Calculated properties

crystal & case & functional & remark & lg(r/s⁻¹) per vacant site for reaction from the gas phase at 100 °C and 1 Torr & lg(r/s⁻¹) per vacant site for reaction from the gas phase at 200 °C and 1 Torr & lg(r/s⁻¹) per vacant site for reaction from the gas phase at 300 °C and 1 Torr & lg(r/s⁻¹) per vacant site for reaction from the gas phase at 400 °C and 1 Torr & log10 of the first-order rate constant in s⁻¹ for barrier crossing from the adsorbed state at 100 °C & log10 of the first-order rate constant in s⁻¹ for barrier crossing from the adsorbed state at 200 °C \\
\hline
α-cristobalite SiO2(101) with a single-silanol surface concentration of 4.9 × 10¹⁴ cm⁻² & reaction O-SiMe2Cl* + H2O → O-SiMe2(OH)* + HCl (co-reactant's ligand exchange; following O-H* + SiMe2Cl2 → O-SiMe2Cl* + HCl; the grafted Si is bonded to one O of the surface), 1.63 nm² surface cell & transition-state theory on r²SCAN+rVV10 & this method missed its lab check on barriers; a higher saddle may lie on the way & -3.9 & -3.0 & -2.4 & -1.9 & -2.7 & 0.1 \\